At the PBE0-D3(BJ)//ωB97X-D3(BJ) level, the gas-phase dissociative electron attachment e⁻ + Zn(OMe)2 → Zn(OMe) + OCH3⁻ (remark: not checked against measurements) shows a thermochemical threshold at 0 K of 1.92 eV. According to ωB97M-V//ωB97X-D3(BJ), the gas-phase dissociative ionization e⁻ + AcOMe → OAc⁺ (rearranged) + CH3 + 2 e⁻ (parent molecule: methyl acetate) has a thermochemical threshold at 0 K of 11.38 eV. At the r²SCAN-D4//ωB97X-D3(BJ) level, the gas-phase dissociative ionization e⁻ + InMeF → InMe + F⁺ + 2 e⁻ (remark: not checked against measurements) shows a thermochemical threshold at 0 K of 21.39 eV. According to r²SCAN-D4//ωB97X-D3(BJ), the gas-phase dissociative electron attachment e⁻ + Cu(hfac) → Cu⁻ + hfac (hfac: hexafluoroacetylacetonato) (remark: not checked against measurements) has a thermochemical threshold at 0 K of 2.57 eV. At the B2GP-PLYP-D3(BJ)//ωB97X-D3(BJ) level, the gas-phase ion-pair formation e⁻ + SiF3(NHMe) → SiF2(NHMe)⁺ + F⁻ + e⁻ (remark: not checked against measurements) shows a thermochemical threshold at 0 K of 10.84 eV. At the ωB97M-V//ωB97X-D3(BJ) level, the gas-phase dissociative ionization e⁻ + BCl(NMe3) → B(NMe3)⁺ + Cl + 2 e⁻ (remark: not checked against measurements) shows a thermochemical threshold at 0 K of 10.00 eV. At the PBE0-D3(BJ)//ωB97X-D3(BJ) level, e + CH3Br → H + CH2Br+ + 2e (dissociative ionization, gas phase) shows a thermochemical threshold at 0 K of 12.83 eV. At the ωB97M-V//ωB97X-D3(BJ) level, the gas-phase dissociative electron attachment e⁻ + MoO2Cl2(OMe2) → MoO2Cl(OMe2) + Cl⁻ (remark: not checked against measurements) shows a thermochemical threshold at 0 K of -0.21 eV.